Relaxed structures from a DFT study of Ag at the Σ3 (112)[1-10] symmetric tilt grain boundary in fcc Ir

They can include metastable forms and reference structures, such as a clean host or a free molecule. Learned potentials proposed many of the starting structures, and made any amorphous part.

A bicrystal and its third vector (AgIr127), relaxed in r2SCAN:
128
Lattice="5.4376 6.6597 -0.0067 -5.4376 6.6597 -0.0067 0.0001 -0.0257 25.5901" pbc="T T T"
Ir -0.681 1.605 0.545
Ir -3.401 8.265 0.532
Ir -0.681 8.265 0.539
Ir 2.037 8.265 0.538
Ir -4.756 6.094 1.383
Ir -2.041 6.1 1.382
Ir 0.675 6.094 1.377
Ir 3.397 6.097 1.382
Ir -0.683 3.861 2.013
Ir 2.038 3.86 2.006
Ir -0.682 10.52 2.006
Ir 2.039 10.52 2.006
Ir 0.677 1.662 2.84
Ir -2.041 8.321 2.839
Ir 0.679 8.322 2.84
Ir 3.397 8.318 2.839
Ir -3.402 6.095 3.713
Ir -0.68 6.095 3.713
Ir 2.039 6.095 3.696
Ir 4.755 6.095 3.702
Ir -2.041 3.874 4.395
Ir 0.678 3.877 4.39
Ir -2.041 10.537 4.395
Ir 0.677 10.536 4.39
Ir -0.683 1.667 5.224
Ir -3.4 8.329 5.209
Ir -0.682 8.329 5.216
Ir 2.038 8.327 5.218
Ir -4.755 6.11 6.034
Ir -2.041 6.117 6.046
Ir 0.673 6.11 6.028
Ir 3.397 6.115 6.048
Ir 2.041 3.879 6.745
Ir -0.686 10.538 6.745
Ir 2.036 10.54 6.744
Ir -0.681 3.88 6.751
Ir 0.675 1.66 7.571
Ir -2.041 8.324 7.576
Ir 0.68 8.32 7.571
Ir 3.396 8.319 7.58
Ir -3.403 6.109 8.391
Ir -0.679 6.109 8.391
Ir 2.03 6.106 8.366
Ir 4.763 6.106 8.373
Ir -2.041 3.891 9.087
Ir 0.692 3.901 9.09
Ir -2.041 10.545 9.084
Ir 0.663 10.56 9.09
Ir -0.667 1.701 9.939
Ir -3.404 8.317 9.938
Ir -0.678 8.317 9.945
Ir 2.022 8.361 9.932
Ir -4.724 6.121 10.78
Ir -2.041 6.122 10.788
Ir 0.641 6.121 10.774
Ag 3.396 6.151 10.912
Ir 2.013 3.848 11.429
Ir -0.679 3.897 11.413
Ir -0.658 10.508 11.429
Ir 2.034 10.557 11.407
Ir 0.666 1.709 12.253
Ir -2.041 8.367 12.253
Ir 0.688 8.369 12.253
Ir 3.396 8.455 12.301
Ir 0.684 5.011 13.342
Ir 0.67 11.67 13.342
Ir 3.396 4.935 13.383
Ir -2.041 5.01 13.352
Ir -3.403 7.175 14.158
Ir -0.68 7.175 14.165
Ir 2.049 7.169 14.157
Ir 4.743 7.169 14.157
Ir 0.674 2.745 14.813
Ir -2.041 2.758 14.842
Ir -2.041 9.392 14.838
Ir 0.682 9.405 14.813
Ir 2.034 4.95 15.657
Ir -3.402 4.953 15.654
Ir -0.681 4.953 15.654
Ir -0.679 11.61 15.657
Ir -4.761 7.173 16.489
Ir -2.041 7.176 16.493
Ir 0.679 7.173 16.496
Ir 3.396 7.176 16.497
Ir -0.681 2.733 17.205
Ir 2.035 2.729 17.203
Ir -0.679 9.389 17.203
Ir 2.037 9.393 17.198
Ir -2.041 4.943 18.031
Ir 0.677 4.943 18.026
Ir 3.396 4.943 18.03
Ir 0.678 11.603 18.026
Ir -3.401 7.159 18.829
Ir -0.681 7.159 18.836
Ir 2.036 7.159 18.839
Ir 4.757 7.159 18.839
Ir -2.041 2.732 19.558
Ir 0.677 2.733 19.554
Ir -2.041 9.393 19.552
Ir 0.679 9.392 19.554
Ir -3.4 4.95 20.379
Ir -0.682 4.95 20.379
Ir 2.038 4.95 20.372
Ir -0.682 11.609 20.372
Ir -4.76 7.16 21.188
Ir -2.041 7.161 21.194
Ir 0.678 7.16 21.195
Ir 3.397 7.161 21.196
Ir -0.682 2.717 21.898
Ir 2.037 2.717 21.89
Ir -0.681 9.377 21.89
Ir 2.038 9.377 21.891
Ir 0.677 4.944 22.748
Ir 0.679 11.604 22.748
Ir -2.041 4.944 22.753
Ir 3.397 4.945 22.754
Ir -3.4 7.142 23.573
Ir -0.682 7.142 23.58
Ir 2.037 7.141 23.58
Ir 4.756 7.141 23.58
Ir -2.041 2.72 24.223
Ir 0.679 2.719 24.214
Ir -2.041 9.378 24.214
Ir 0.677 9.379 24.214
Ir 2.038 4.886 25.049
Ir -0.681 11.545 25.049
Ir -3.401 4.885 25.055
Ir -0.68 4.885 25.055
